## c-silicon, Ni_Si, charge +1, spin 1/2, about C3v symmetry, nucleus: Si with 1 Ni at 2.29 Å and 3 Si at 2.35 to 2.39 Å, 2.29 Å from the atom with the most spin, mean of 3 alike
hybrid DFT (HSE06) results
remark: sensitive to the k-mesh; rough, as it's sensitive to the k-mesh; the isotropic part lacks core polarization
A_iso(²⁹Si): -8.47 MHz
²⁹Si anisotropic HFCC A_aniso (A∥ = A_iso + 2A_aniso): -3.06 MHz